DFT results

When Hg2Sr [P6/mmm, no. 191] is calculated with PBEsol+D3(BJ), the DOS within ~0.2 eV of EF is 0.612 states/eV per atom. When VGaCGe [R3m, no. 160] is calculated with PBEsol, the DOS within ~0.2 eV of EF is 0.721 states/eV per atom, the Fermi velocity averaged over the Fermi surface is 2.731 10⁵ m/s, the spin polarisation near the Fermi level is 22.20 % and the largest atomic spin magnetic moment is 0.309 Bohr magnetons.